Computed values

## thermal ALD of Mo on Mo(110) from MoH2(EtCp)2, then H2O, doses: 10 Pa for 2 s then 100 Pa for 10 s, with 5 s purges
a mean-field microkinetic model on RPBE//rev-vdW-DF2 (worse than guessing on published processes) results
remark: this model missed its lab check; the precursor already loosens a ligand as it lands; the model has no sink for the precursor's carbon, so any that stays limits growth; saturation is unsure, as dense layers rebuild the surface; no growth of Mo, with solid Mo2C favoured; that may be false, as this functional puts deposition too far uphill; not yet steady
net per-cycle Mo growth at 200 °C: 0.014 atoms/nm²

## thermal ALD of Mo3Si on Si-terminated Mo3Si(110) from MoI4, then SiH3N(CH3)2, doses: 10 Pa for 2 s then 100 Pa for 10 s, with 5 s purges
a mean-field microkinetic model on r²SCAN+rVV10//rev-vdW-DF2 (worse than guessing on published processes) results
remark: this model missed its lab check; growth from the precursor alone may be false; some by-products' volatility is assumed; saturation is unsure, as dense layers rebuild the surface; self-limited growth, off the film's composition, with solid C favoured; the amount may depend on the film's assumed reach
net per-cycle Mo growth at 200 °C: 13 atoms/nm²
net per-cycle Si growth at 200 °C: 26 atoms/nm²

## thermal ALD of MoSi2 on Si-terminated tetragonal MoSi2(112) from Mo((CH3)3CN)2(N(CH3)2)2, then SiCl4, then H2, doses: 10 Pa for 2 s then 100 Pa for 10 s then 100 Pa for 10 s, with 5 s purges
a mean-field microkinetic model on rev-vdW-DF2 (worse than guessing on published processes) results
remark: this model missed its lab check; growth from the precursor alone may be false; the model has no sink for the precursor's carbon, so any that stays limits growth; saturation is unsure, as dense layers rebuild the surface; no growth of MoSi2, with solid Si3N4 favoured; that may be false, as this functional puts deposition too far uphill
net per-cycle Mo growth at 100 °C: 0.00 atoms/nm²
net per-cycle Si growth at 100 °C: 0.00 atoms/nm²